Computed values

formula & space group & system & method & remark & electron-phonon coupling constant λ & electrons' mean free path at 300 K [nm] \\
\hline
MoP₂ & Cmc2₁, no. 36 & +4.5% shear deformation between [001] and [010] & r2SCAN meta-GGA & doubtful & 0.179 & 15.87 \\
CaMg & Pm3̄m, no. 221 & - & r2SCAN meta-GGA & - & 0.262 & 14.01 \\
Ge₂Pt & Pnnm, no. 58 & - & GGA-PBEsol & - & 0.409 & 7.560 \\
CuAl3 & P2/c & - & GGA-PBEsol & - & 0.397 & 14.25 \\
Sc₃Zr & Pmm2, no. 25 & - & r2SCAN meta-GGA & - & 0.601 & 1.629 \\
Mo₅Ta₃ & C2, no. 5 & - & r2SCAN meta-GGA & - & 0.268 & 15.33 \\
MoW₃ & Ama2, no. 40 & - & GGA-PBEsol & - & 0.292 & 9.592 \\
AgInSr & C2/m, no. 12 & - & r2SCAN meta-GGA & - & 0.398 & 7.014 \\